epsilon-InSe (P-6m2), P substituting for Se (site 2 of 2), 1 in 16 | DFT-LDA (remark: doubtful: the moment doesn't fit the electron count, so bands are partly filled on this k-mesh) | net μ_spin per cell 0.516 μ_B | largest on-site spin moment 0.097 μ_B
HfWO5 (Pmm2), N substituting for O (site 6 of 6), 10% N | r2SCAN meta-GGA | net μ_spin per cell 1.037 μ_B | largest on-site spin moment 0.654 μ_B
trigonal In4Al2PSb5 (P3m1, no. 156), tellurium atom occupying an antimony lattice site (site 1 of 5), sublattice concentration 1/15 | DFT (PBEsol) (remark: doubtful) | net μ_spin per cell 0.483 μ_B | largest on-site spin moment 0.029 μ_B
CuPt-ordered InGaSb2, neutral gallium on the antimony site (next to 1 Ga and 3 In), 28-atom host supercell | DFT (PBEsol) (remark: doubtful) | net μ_spin per cell 0.115 μ_B | largest on-site spin moment 0.026 μ_B
HfTi3O8 (C222), neutral O vacancy (site 2 of 3), 36-atom cell | optB88-vdW (remark: doubtful) | net μ_spin per cell 0.104 μ_B | largest on-site spin moment 0.026 μ_B
trigonal Ga2AlP3 (P3m1, no. 156), iron atom occupying a gallium lattice site (site 1 of 2), sublattice concentration 1/8 | DFT (PBE) (remark: doubtful: the moment doesn't fit the electron count, so bands are partly filled on this k-mesh) | net μ_spin per cell 3.107 μ_B | largest on-site spin moment 2.394 μ_B
Y2TaNbO8 (C2), neutral Y vacancy (site 1 of 2), 24-atom cell | DFT (PBEsol) | net μ_spin per cell 2.999 μ_B | largest on-site spin moment 0.537 μ_B
tetragonal CaCo2P2 (I4/mmm, no. 139), neutral calcium-site vacancy, 25-atom host supercell | DFT (PBE) (remark: doubtful) | net μ_spin per cell 5.329 μ_B
trigonal KAlSiO4 (P31c, no. 159), indium atom occupying a silicon lattice site, sublattice concentration 1/6 | revTPSS | net μ_spin per cell 1 μ_B | largest on-site spin moment 0.130 μ_B
orthorhombic HfTiGe2O8 (Immm, no. 71), neutral germanium-site vacancy, 36-atom host supercell | DFT (PBEsol) (remark: doubtful: the moment doesn't fit the electron count, so bands are partly filled on this k-mesh) | net μ_spin per cell 3.777 μ_B | largest on-site spin moment 0.734 μ_B
rhombohedral LuAlO3 (R3c, no. 161), neutral aluminum-site vacancy, 40-atom host supercell | DFT (PBEsol) | net μ_spin per cell 2.999 μ_B | largest on-site spin moment 0.358 μ_B
tetragonal InHF2 (P4/mmm, no. 123), neutral hydrogen self-interstitial, 32-atom host supercell | DFT (PBE) | net μ_spin per cell 1 μ_B
trigonal TiSnS2Se2 (P3m1, no. 156), neutral copper interstitial defect, 24-atom host supercell | DFT-LDA (remark: doubtful) | net μ_spin per cell 0.335 μ_B | largest on-site spin moment 0.081 μ_B
trigonal InGaSe2 (P-3m1, no. 164), zinc atom occupying a gallium lattice site, -1.2% (0001) epitaxial strain, dopant fraction 1/8 | PBE+D3(BJ) (remark: doubtful: the moment doesn't fit the electron count, so bands are partly filled on this k-mesh) | net μ_spin per cell 0.555 μ_B | largest on-site spin moment 0.021 μ_B
monoclinic CuGaW2O8 (P2, no. 3), neutral copper on the tungsten site (6-fold site), 24-atom host supercell | DFT (PBE) | net μ_spin per cell 0.998 μ_B | largest on-site spin moment 0.671 μ_B
rhombohedral Ge3Si3N8 (R3, no. 146), gallium atom occupying a germanium lattice site, sublattice concentration 1/6 | r2SCAN meta-GGA | net μ_spin per cell 0.999 μ_B | largest on-site spin moment 0.126 μ_B